Calculated properties

formula & functional & remark & result \\
\hline
amorphous Si84La16 oxynitride with 76% N & r²SCAN & a learned potential made the glass & static dielectric constant ε_0 11.0 \\
amorphous germanium-arsenic-sulfur (25 at.% Ge, 10 at.% As and 65 at.% S) & r²SCAN+D3 & a learned potential made the glass & formation energy per atom -0.220 eV atom⁻¹ \\
a-Ge3Te2Se5 & r²SCAN+rVV10 & a learned potential made the glass & mass per unit volume 4.541 g/cc; Young's modulus E 17.4 GPa; average coordination number 2.61; formation energy per atom -0.131 eV atom⁻¹ \\
amorphous germanium-arsenic-selenium (24 at.% Ge, 46 at.% As and 30 at.% Se) & r²SCAN with HSE06's shift & a learned potential made the glass; this method failed a lab check: Tauc gap, between like materials & calculated Tauc bandgap E_g 0.924 eV \\
amorphous boron-carbon (65 at.% B and 35 at.% C, ρ = 2.407 g/cm³) & r²SCAN+rVV10 & a learned potential made the glass & Young's modulus E 324 GPa; average coordination number 4.50; average bond distance 1.684 Å; formation energy per atom 0.298 eV atom⁻¹; pressure (−Tr(σ)/3) -3.1 GPa \\
a-La19.3Al11.9Hf7.3O61.5 & r²SCAN & a learned potential made the glass & static dielectric constant ε_0 18.8 \\
a-Si23.5K11.6P3.5O61.5 & r²SCAN & a learned potential made the glass & static dielectric constant ε_0 5.27 \\
cobalt-aluminum-boron amorphous alloy (73 at.% Co, 12 at.% Al and 15 at.% B) & r²SCAN & a learned potential made the glass & mass per unit volume 7.644 g/cc; average coordination number 12.2; average bond distance 2.454 Å; formation energy per atom -0.0220 eV atom⁻¹ \\
a-Si15.9Mg14.3Al9.5O60.3 & r²SCAN+rVV10 & a learned potential made the glass & mass per unit volume 2.772 g/cc; Young's modulus E 97.9 GPa; average coordination number of the cations 4.37; average bond distance 1.829 Å; formation energy per atom -3.03 eV atom⁻¹ \\
amorphous germanium-arsenic-tellurium-selenium (30 at.% Ge, 26 at.% As, 39 at.% Te and 5 at.% Se) & r²SCAN with HSE06's shift & a learned potential made the glass; this method failed a lab check: Tauc gap, between like materials & calculated Tauc bandgap E_g 0.550 eV \\
amorphous germanium-tellurium-sulfur (50 at.% Ge, 36 at.% Te and 14 at.% S) & r²SCAN & a learned potential made the glass & static dielectric constant ε_0 26.8 \\
amorphous germanium-selenium-sulfur (35 at.% Ge, 26 at.% Se and 39 at.% S) & r²SCAN with HSE06's shift & a learned potential made the glass; this method failed a lab check: Tauc gap, between like materials & calculated Tauc bandgap E_g 1.80 eV \\